{"formula": "HgZn2Se3", "sg": "Imm2", "xc": "PET-OMAD-S (machine-learned potential)", "incompressibility [GPa]": 58}
{"formula": "trigonal In2Ga6Se5S3", "sg": "P3m1", "xc": "MACE-MPA-0+D3(BJ) (machine-learned potential)", "incompressibility [GPa]": 31}
{"formula": "Ba2TaSnO6", "sg": "Fm-3m", "xc": "PBE", "incompressibility [GPa]": 122}
{"formula": "hexagonal LaSc7", "sg": "P-6m2", "xc": "PET-OMat-S (machine-learned potential)", "incompressibility [GPa]": 47}
{"formula": "rhombohedral Pb5SSe2Te2", "sg": "R3m", "xc": "MACE-MPA-0 (machine-learned potential)", "incompressibility [GPa]": 42}
{"formula": "trigonal PbSbAsO6", "sg": "P312", "xc": "LDA", "incompressibility [GPa]": 116}
{"formula": "cubic Li3Cu", "sg": "Pm-3m", "xc": "PBEsol", "incompressibility [GPa]": 28}
{"formula": "In3Al4GaAs8", "sg": "Amm2", "xc": "PET-OMAD-S (machine-learned potential)", "incompressibility [GPa]": 61}
{"formula": "tetragonal RuRh", "sg": "P4/mmm", "xc": "PBEsol", "incompressibility [GPa]": 323}
{"formula": "triclinic B3C6PN2", "sg": "P1", "xc": "PBEsol", "incompressibility [GPa]": 335}
{"formula": "CuAlTe2", "sg": "P3m1", "xc": "SevenNet-0 (machine-learned potential)", "incompressibility [GPa]": 48}
{"formula": "orthorhombic TiTa2Si6", "sg": "C222", "xc": "MACE-MPA-0 (machine-learned potential)", "incompressibility [GPa]": 222}
{"formula": "tetragonal Al4As3PO16", "sg": "I-4", "xc": "MACE-MPA-0+D3(BJ) (machine-learned potential)", "incompressibility [GPa]": 20}
{"formula": "monoclinic In4AlGaAs6", "sg": "Cm", "xc": "SevenNet-l3i5 (machine-learned potential)", "incompressibility [GPa]": 54}
{"formula": "L12 Pd3Pt", "xc": "PET-OMAD-S (machine-learned potential)", "incompressibility [GPa]": 220}
{"formula": "trigonal AlGa2F9", "sg": "P-3m1", "xc": "PBEsol", "incompressibility [GPa]": 123}
{"formula": "HfNbAlC", "sg": "P-3m1", "xc": "PET-OMAD-S (machine-learned potential)", "incompressibility [GPa]": 142}
{"formula": "Sc3SN2", "sg": "Immm", "xc": "MACE-MPA-0 (machine-learned potential)", "incompressibility [GPa]": 145}
{"formula": "BaSbBr", "sg": "Fdd2", "xc": "PBEsol", "incompressibility [GPa]": 27}
{"formula": "In2GaAl3Sb2As4", "sg": "Cm", "xc": "PET-OMat-S (machine-learned potential)", "incompressibility [GPa]": 53}
{"formula": "orthorhombic HfTa2Si6", "sg": "C222", "xc": "PET-OMAD-S (machine-learned potential)", "incompressibility [GPa]": 164}
{"formula": "tetragonal BFN", "sg": "P4/mmm", "xc": "PBEsol", "remark": "not the ground state", "incompressibility [GPa]": 135}
{"formula": "tetragonal IrCuAl4", "sg": "I422", "xc": "PBEsol", "incompressibility [GPa]": 138}
{"formula": "Ta6C2N", "sg": "P312", "xc": "PBEsol", "incompressibility [GPa]": 292}
{"formula": "cubic FeTi", "sg": "Pm-3m", "xc": "PBE", "incompressibility [GPa]": 197}
{"formula": "monoclinic AuCu2Sn3", "sg": "Cm", "xc": "PET-OMat-S (machine-learned potential)", "incompressibility [GPa]": 72}
{"formula": "monoclinic In3Al3SbP3As2", "sg": "Cm", "xc": "MACE-MPA-0+D3(BJ) (machine-learned potential)", "incompressibility [GPa]": 73}
{"formula": "TiMoN2", "sg": "P-6m2", "xc": "PET-MAD-S 1.6 (machine-learned potential)", "incompressibility [GPa]": 237}
{"formula": "trigonal Sn5SiGe6", "sg": "P31m", "xc": "PET-MAD-S 1.6 (machine-learned potential)", "incompressibility [GPa]": 54}
{"formula": "TaNbCS", "sg": "Imm2", "xc": "MACE-MPA-0 (machine-learned potential)", "incompressibility [GPa]": 190}
{"formula": "antiperovskite Ca3NBi", "xc": "r2SCAN+rVV10", "incompressibility [GPa]": 62}
{"formula": "monoclinic Hg7SeSTe5", "sg": "Cm", "xc": "Stillinger-Weber (force field)", "incompressibility [GPa]": 46}